Formula & System & Method & Remark & Ionization rate constant Kiz for Maxwellian electrons at Te = 2 eV [m³/s] & Ionization rate constant Kiz for Maxwellian electrons at Te = 3 eV [m³/s] & Ionization rate constant Kiz for Maxwellian electrons at Te = 5 eV [m³/s] & Ionization rate constant Kiz for Maxwellian electrons at Te = 10 eV [m³/s] \\
\hline
gaseous NHMe & name: methylaminyl radical & binary-encounter-Bethe (BEB) theory on Hartree-Fock orbitals with an ωB97M-V threshold & not checked against measurements; its ionization threshold is unsure & 6.6e-17 & 6.5e-16 & 5e-15 & 3e-14 \\
gaseous BH(NH3) & name: amminehydridoboron & binary-encounter-Bethe (BEB) theory on Hartree-Fock orbitals with an ωB97M-V threshold & not checked against measurements; a ground state's spin is unsure & 1.5e-15 & 6.2e-15 & 2.2e-14 & 7.1e-14 \\
gaseous SeCl(OMe) & name: chloro(methoxo)selenium & binary-encounter-Bethe (BEB) theory on Hartree-Fock orbitals with an ωB97M-V threshold & not checked against measurements & 3.4e-16 & 2.4e-15 & 1.5e-14 & 7.6e-14 \\
gaseous AsO2H & name: hydridodioxoarsenic & binary-encounter-Bethe (BEB) theory on Hartree-Fock orbitals with an ωB97M-V threshold & not checked against measurements & 4.9e-17 & 5.8e-16 & 5.1e-15 & 3.3e-14 \\
gaseous WMe6 & name: hexamethyltungsten & binary-encounter-Bethe (BEB) theory on Hartree-Fock orbitals with an ωB97M-V threshold & not checked against measurements; Hartree-Fock's electronic state may differ from DFT's & 5.5e-16 & 4.5e-15 & 3e-14 & 1.6e-13 \\
gaseous AsO(OH) & name: hydroxooxoarsenic & binary-encounter-Bethe (BEB) theory on Hartree-Fock orbitals with an ωB97M-V threshold & not checked against measurements & 8.6e-17 & 8.4e-16 & 6.3e-15 & 3.7e-14 \\
gaseous AlMe2(CF3) & name: dimethyl(trifluoromethyl)aluminium & binary-encounter-Bethe (BEB) theory on Hartree-Fock orbitals with an ωB97M-V threshold & not checked against measurements & 1.4e-16 & 1.4e-15 & 1.1e-14 & 6.9e-14 \\
gaseous Si(NMe2)(OEt) & name: (dimethylamido)(ethoxo)silicon & binary-encounter-Bethe (BEB) theory on Hartree-Fock orbitals with an ωB97M-V threshold & not checked against measurements & 5.6e-16 & 3.9e-15 & 2.3e-14 & 1.2e-13 \\
gaseous W(CO)5 & name: pentacarbonyltungsten & binary-encounter-Bethe (BEB) theory on Hartree-Fock orbitals with an ωB97M-V threshold & not checked against measurements; its ionization threshold is unsure; Hartree-Fock's electronic state may differ from DFT's & 1.1e-15 & 5.9e-15 & 2.8e-14 & 1.2e-13 \\
gaseous TaCl5(AsH3) & name: (arsine)pentachlorotantalum & binary-encounter-Bethe (BEB) theory on Hartree-Fock orbitals with an ωB97M-V threshold & not checked against measurements; Hartree-Fock's electronic state may differ from DFT's & 3.4e-16 & 3.6e-15 & 2.8e-14 & 1.6e-13 \\
gaseous Ir(CO)(NO) & name: carbonyl(nitrosyl)iridium & binary-encounter-Bethe (BEB) theory on Hartree-Fock orbitals with an ωB97M-V threshold & not checked against measurements; its ionization threshold is unsure; Hartree-Fock's electronic state may differ from DFT's & 4.3e-16 & 3e-15 & 1.7e-14 & 7.9e-14 \\
gaseous InMe(NHMe) & name: methyl(methylamido)indium & binary-encounter-Bethe (BEB) theory on Hartree-Fock orbitals with an ωB97M-V threshold & not checked against measurements & 7.5e-16 & 4.2e-15 & 2.1e-14 & 9.5e-14 \\
gaseous SnH2(OH)2 & name: dihydridodihydroxotin & binary-encounter-Bethe (BEB) theory on Hartree-Fock orbitals with an ωB97M-V threshold & not checked against measurements & 1e-16 & 1e-15 & 8.1e-15 & 4.8e-14 \\
gaseous CHCl2I & name: dichloroiodomethane & binary-encounter-Bethe (BEB) theory on Hartree-Fock orbitals with an ωB97M-V threshold & not checked against measurements & 4.1e-16 & 3.3e-15 & 2e-14 & 1e-13 \\
gaseous Ni(OAc)2 & name: bis(acetato)nickel & binary-encounter-Bethe (BEB) theory on Hartree-Fock orbitals with an ωB97M-V threshold & not checked against measurements; Hartree-Fock's electronic state may differ from DFT's; a ground state's spin is unsure & 1.9e-16 & 1.8e-15 & 1.4e-14 & 8.5e-14 \\
gaseous Co(CO)2(NO)(NH3) & name: amminedicarbonyl(nitrosyl)cobalt & binary-encounter-Bethe (BEB) theory on Hartree-Fock orbitals with an ωB97M-V threshold & not checked against measurements; its ionization threshold is unsure; Hartree-Fock's electronic state may differ from DFT's; spin-contaminated & 4.2e-16 & 2.4e-15 & 1.3e-14 & 7.1e-14 \\